Computed values

vanadium monoselenide (P63/mmc) by HSE06 => calculated least direct gap 3.00 eV, density 5.76 g/cm³
Li4Mg3Hg2 (C2/m) by r2SCAN => volume 19.5 Å³/atom
Ba2Ru3In (R-3m) by r2SCAN => calculated band gap 0.00 eV
Rb2SrSnTe4 (I-42m) by r²SCAN+rVV10 => energy of formation -1.12 eV/atom
B2 nickel monosilicide (Pm-3m) by r2SCAN => calculated band gap 0.00 eV; vs measured: NiSi (Pnma): band gap 0 eV (metallic, no gap)
Hf6Zr2B3Te6 (R-3m) by r²SCAN+rVV10 => calculated band gap 0.00 eV
antimony telluroiodide (P-4m2) by r²SCAN+D4 => density 5.59 g/cm³, states at Fermi level 0.051 per eV per atom; vs measured: SbTeI (orthorhombic): density 5.96 g/cm³ (X-ray density)
NaGaSiS4 (I-4) by HSEsol => net moment 0.00 μB/atom
Ir3AsS4 (Cc) by HSE06 => calculated least direct gap 1.77 eV
Cs2Rb2BiH (Cmc21), gap: HSE06, wavelength: 589, thickness: 500 by r²SCAN+rVV10 with independent particles and HSE06's gap => electronic permittivity by independent particles 6.44
UFe2SiC (Cmcm) by r2SCAN => volume 13.7 Å³/atom
MgHfN2 (R-3m) by HSE06 => net moment 0.00 μB/atom